Simulation summary

[r²SCAN on HSE06 geometries] zinc-blende SiGe, interstitial Fe, an ordered alloy, charge +1, spin 3/2, about C3v symmetry, nucleus: Si with 4 Ge at 2.40 Å, 4.58 Å from the atom with the most spin, mean of 6 alike (remark: the isotropic part lacks core polarization): ²⁹Si isotropic hf coupling (A_xx + A_yy + A_zz)/3 = -1.95 MHz, b(²⁹Si) (A∥ = a + 2b) = -0.33 MHz